First-principles data

| formula | system | theory | remark | average inverse relaxation time for phonon-defect scattering at 2 THz [ns⁻¹] | average inverse relaxation time for phonon-defect scattering at 3 THz [ns⁻¹] | average inverse relaxation time for phonon-defect scattering at 4 THz [ns⁻¹] | average inverse relaxation time for phonon-defect scattering at 6 THz [ns⁻¹] | average inverse relaxation time for phonon-defect scattering at 8 THz [ns⁻¹] | average inverse relaxation time for phonon-defect scattering at 12 THz [ns⁻¹] |
|---|---|---|---|---|---|---|---|---|---|
| 3C-silicon carbide | In substituting for C (In_C), defect charge +2, spin moment 3 μB, concentration 1·10²⁰ cm⁻³, neglecting scattering by free electrons and holes | HSE06 (partly with r2SCAN force constants) + T-matrix and Boltzmann transport | the same calculation in r2SCAN missed its lab check on dopants that give free carriers; the defect's scattering is probably a little low; leaves out scattering by the defect's spin or reorientation; from a small supercell, whose images affect the defect strongly | 3.9 | 890 | 35 | 46 | 160 | 150 |